Computed values

r2SCAN meta-GGA predicts that monoclinic ErTaO$_{4}$ (erbium tantalate) (C2/c, No. 15) has an incompressibility of 173 GPa.
r2SCAN meta-GGA gives CdAlPSe (R3m) an incompressibility of 69 GPa.
r²SCAN+D4 gives rhombohedral AlGeSe$_{3}$ (R-3, No. 148) an incompressibility of 35 GPa.
DFT-LDA gives hexagonal Ga$_{3}$Hf$_{2}$C$_{4}$ (P6$_{3}$/mmc, No. 194) an incompressibility of 202 GPa.
r2SCAN meta-GGA gives orthorhombic AuSr$_{2}$N (Cmcm, No. 63) an incompressibility of 52 GPa.
r²SCAN+rVV10 gives 1T-HfTe2 (P-3m1) an incompressibility of 28 GPa.
r2SCAN meta-GGA gives hexagonal AgY$_{2}$Se (P6$_{3}$/mmc, No. 194) an incompressibility of 68 GPa.
r²SCAN+rVV10 gives triclinic Cd$_{8}$Hg$_{3}$AgSe$_{12}$ (P1, No. 1) an incompressibility of 54 GPa.